Calculated properties

orthorhombic Pb₃O₄ (red lead) [Pbam, #55], +4.5% axial strain along [010] at fixed cross-section; r2SCAN; strain energy 9.367 meV atom⁻¹; stress along the uniaxial loading direction (positive for tension) 3.585 GPa
orthorhombic NiCuAl [Cmcm, #63], +1.2% (010) biaxial strain; PET-OMat-S (machine-learned potential); strain energy 2.817 meV atom⁻¹; average in-plane stress (σ_xx + σ_yy)/2 (tensile > 0) 3.076 GPa
β1-Cu₃Al [Fm3̄m, #225], -1% (111) biaxial strain; EAM (force field); strain energy 1.962 meV atom⁻¹; average in-plane stress (σ_xx + σ_yy)/2 (tensile > 0) -2.403 GPa
monoclinic Rb₂CuAgZn₂Se₄ [C2/m, #12], -2.4% axial strain along [100] at fixed cross-section; PBEsol; strain energy 1.844 meV atom⁻¹; stress along the uniaxial loading direction (positive for tension) -0.985 GPa
cubic zinc selenide, +3% axial strain along [001] at fixed cross-section; r²SCAN+D3(BJ)-ATM; strain energy 5.682 meV atom⁻¹; stress along the uniaxial loading direction (positive for tension) 2.671 GPa
monoclinic TlHfS₂Cl [P2₁/m, #11], uniaxial strain ε = +1.5% along [010]; r2SCAN; strain energy 1.556 meV atom⁻¹; stress along the uniaxial loading direction (positive for tension) 1.238 GPa
trigonal GaAl₂N₃ [P3̄m1, #164], uniaxial strain ε = -1% along [112̄0]; PBEsol; strain energy 1.467 meV atom⁻¹; stress along the uniaxial loading direction (positive for tension) -5.095 GPa
tetragonal Cu₂InGaSe₄ [I4̄, #82], uniaxial strain ε = -1% along [110]; r²SCAN+D3(BJ)-ATM; strain energy 0.544 meV atom⁻¹; stress along the uniaxial loading direction (positive for tension) -0.763 GPa
orthorhombic CsPSSe₂ [Immm, #71], uniaxial strain ε = +0.8% along [100]; r2SCAN; strain energy 0.169 meV atom⁻¹; stress along the uniaxial loading direction (positive for tension) 0.192 GPa
anatase (titanium dioxide), -2% (100) biaxial strain; rigid-ion Morse (force field); strain energy 9.387 meV atom⁻¹; average in-plane stress (σ_xx + σ_yy)/2 (tensile > 0) -6.929 GPa
rhombohedral In₇As₂Sb₅ [R3m, #160], uniaxial strain ε = +0.75% along [112̄0]; HSE06; strain energy 0.416 meV atom⁻¹; stress along the uniaxial loading direction (positive for tension) 0.528 GPa
triclinic BaCu₂GeS₃Se [P1, #1], -2% (100) biaxial strain; r2SCAN; strain energy 5.115 meV atom⁻¹; average in-plane stress (σ_xx + σ_yy)/2 (tensile > 0) -1.810 GPa
galena (lead sulfide), +3% axial strain along [110] at fixed cross-section; rVV10; strain energy 6.827 meV atom⁻¹; stress along the uniaxial loading direction (positive for tension) 2.589 GPa
monoclinic NaLiAu₂Pb₂Te₄ [P2, #3], uniaxial strain ε = -1% along [100]; PBEsol; strain energy 0.235 meV atom⁻¹; stress along the uniaxial loading direction (positive for tension) -0.255 GPa
monoclinic In₃GaSeS₃ [Pm, #6], -2% (001) biaxial strain; r2SCAN; strain energy 3.597 meV atom⁻¹; average in-plane stress (σ_xx + σ_yy)/2 (tensile > 0) -1.215 GPa
Hg2Zn3Se4Te [R3m], +1% biaxial strain in the (0001) plane, other dimensions held; Stillinger-Weber (force field); strain energy 2.405 meV atom⁻¹; average in-plane stress (σ_xx + σ_yy)/2 (tensile > 0) 1.455 GPa
3C-aluminum nitride, -1.5% axial strain along [111] at fixed cross-section; MACE-MPA-0 (machine-learned potential); strain energy 3.297 meV atom⁻¹; stress along the uniaxial loading direction (positive for tension) -6.668 GPa
orthorhombic RuAl₂ [Fddd, #70], (100) in-plane biaxial strain of +1%, no out-of-plane cell relaxation; rev-vdW-DF2; strain energy 3.547 meV atom⁻¹; average in-plane stress (σ_xx + σ_yy)/2 (tensile > 0) 3.964 GPa
orthorhombic Y₂ScRh₃Ni₃In₃ [Imm2, #44], -0.5% (010) biaxial strain; PET-OMAD-S (machine-learned potential); strain energy 0.492 meV atom⁻¹; average in-plane stress (σ_xx + σ_yy)/2 (tensile > 0) -0.968 GPa
Al4PAs3 [P-4m2], +3% biaxial strain in the (001) plane, other dimensions held; r2SCAN; strain energy 21.22 meV atom⁻¹; average in-plane stress (σ_xx + σ_yy)/2 (tensile > 0) 4.804 GPa
wurtzite CdS [P63mc], +0.5% biaxial strain in the (11-20) plane; LDA; strain energy 0.315 meV atom⁻¹; average in-plane stress (σ_xx + σ_yy)/2 (tensile > 0) 0.420 GPa
monoclinic ZrS₃ (zirconium trisulfide) [P2₁/m, #11], -3.6% (001) biaxial strain; r²SCAN+D3(BJ); strain energy 28.02 meV atom⁻¹; average in-plane stress (σ_xx + σ_yy)/2 (tensile > 0) -6.275 GPa
rhombohedral Ga₅P₃Sb₂ [R3m, #160], uniaxial strain ε = -0.8% along [112̄0]; PBEsol; strain energy 0.454 meV atom⁻¹; stress along the uniaxial loading direction (positive for tension) -0.799 GPa
monoclinic CdHg₃O₄ [Pm, #6], -2% (010) biaxial strain; rVV10; strain energy 6.015 meV atom⁻¹; average in-plane stress (σ_xx + σ_yy)/2 (tensile > 0) -3.169 GPa